Within DFT (r2SCAN), Ba<sub>3</sub>O<sub>2</sub>P<sub>2</sub>S<sub>6</sub> in P-3m1 is found to have a volume of 25 Å³/atom. Within HSE12s, In<sub>3</sub>IrLa<sub>4</sub> in Pmm2 is found to have a volume of 31 Å³/atom. Within DFT (LDA), GaAl3N4 in I-42m is found to have a volume of 11 Å³/atom. Within r²SCAN+D3(BJ)-ATM, CdHgS<sub>2</sub> in R3m (external pressure of 4.5 GPa) is found to have a volume of 24 Å³/atom. Al<sub>4</sub>GaN<sub>2</sub>P<sub>3</sub> in I-4m2 (-0.8% (001) biaxial strain) was studied in DFT (PBEsol), where its volume equals 16 Å³/atom. Within WC, KSrHgAs in F-43m is found to have a volume of 29 Å³/atom. HfIr<sub>4</sub>Ti<sub>3</sub>Y<sub>2</sub> in C222 was studied in DFT (PBEsol), where its volume equals 19 Å³/atom. CrTa<sub>5</sub> in C2/m (+1% axial strain in the [001] direction) was studied in PET-OMat-S (machine-learned potential), where its volume equals 17 Å³/atom.